{"formula": "InSY2", "sg": "R-3m, #166", "xc": "optB88-vdW", "density of states within about 0.2 eV of the Fermi energy [states/eV per atom]": 0.505}
{"formula": "BiCa4OP", "sg": "I4mm, #107", "xc": "SevenNet-0 (machine-learned potential)", "arithmetic mean of the Voigt and Reuss shear moduli [GPa]": 24.41, "VRH Young's modulus [GPa]": 62.62, "elastic stiffness coefficient c11 [GPa]": 87.36, "elastic stiffness coefficient c12 [GPa]": 33.55, "elastic stiffness coefficient c13 [GPa]": 29.65, "elastic stiffness coefficient c33 [GPa]": 73.33}
{"formula": "LaPdSb", "sg": "F-43m, #216", "xc": "DFT (PBEsol)", "bulk modulus B0 [GPa]": 88}
{"formula": "Nb2GaC MAX phase", "sg": "P63/mmc", "case": "+2.4% biaxial strain in the (11-20) plane", "xc": "PET-MAD-S 1.6 (machine-learned potential)", "E_strained − E_unstrained [meV per atom]": 16.05, "direction-averaged in-plane stress σip (positive for tension) [GPa]": 7.390}